Calculated properties

Within r2SCAN, Sr<sub>2</sub>Eu(AsO<sub>4</sub>)<sub>2</sub> [R-3m] is found to have a colour CIELAB (L*) of 38, a colour CIELAB (a*) of -2, a colour CIELAB (b*) of 0.00 and a colour CIELAB (C*) of 2.
Within r2SCAN+rVV10, NaSe2 [I-42d] is found to have an energy above hull of 1 meV/atom, a cohesive energy of 2.86 eV/atom and a density of 3.89 g/cm³.
Within r2SCAN+rVV10, the neodymium copper tin selenide Nd3CuSnSe7 [P6_3, No. 173] is found to have a shear modulus of 25.2 GPa, a Young's modulus of 65.7 GPa, a Poisson ratio of 0.30, a density of 6.40 g/cm³, a hydrostatic bulk modulus of 53.0 GPa and a universal anisotropy index of 1.3. When it is measured, the density is 6.4953 g/cm³ (hexagonal, calculated from lattice parameters).
YSc2Pd9 [P4/mmm] was studied in r2SCAN, where its colour CIELAB (L*) equals 80, its colour CIELAB (a*) equals -2, its colour CIELAB (b*) equals -8 and its colour CIELAB (C*) equals 9.
La6RhIr2Pt [R3] was studied in r2SCAN, where its states at the Fermi level equals 0.65 per eV per atom.
Within r2SCAN+rVV10, C8H6Br2Cl2CuN4 [P21/c] is found to have a mean Bader charge (Cu) of 0.96 e, a mean Bader charge (C) of 0.60 e, a mean Bader charge (N) of -1.28 e, a mean Bader charge (H) of 0.15 e, a mean Bader charge (Br) of -0.56 e and a mean Bader charge (Cl) of -0.20 e.
Bi3S4Cl [C2/m] was studied in r2SCAN+rVV10, where its electron mass (along b) equals 0.13 m_e, its electron mass (at 6° from a) equals 0.18 m_e and its electron mass (at 6° from the normal to the ab plane) equals 0.28 m_e.
NbFe<sub>2</sub>B<sub>2</sub> [I4/mmm] was studied in r2SCAN, where its bulk modulus equals 242 GPa.